Simulation summary

| Formula | System | Method | Remark | Shortest In-Si bond length between adsorbate and surface [Å] | Shortest C-Ti bond length between adsorbate and surface [Å] | Shortest H-Ti bond length between adsorbate and surface [Å] | Maximum adsorption-induced In–C bond length change [Å] | Maximum adsorption-induced C–H bond length change [Å] |
|---|---|---|---|---|---|---|---|---|
| InMe3 adsorbed on bare C54-TiSi2(001) | coverage 0.64 per nm², intact | r²SCAN+rVV10 | the thin slab distorts; the surface is metastable, as it has a lower form; at best metastable, as a reacted form is lower in r2SCAN+rVV10 | 2.84 | 2.29 | 2.14 | 0.235 | 0.022 |